First-principles data

Crystal, Symmetry, Theory, Superconducting Tc for a Coulomb pseudopotential of 0.10 [K], Superconducting Tc for a Coulomb pseudopotential of 0.16 [K]
Ti4AuInN2, P-6m2, PBEsol + spin-orbit coupling, 0.37, 0.00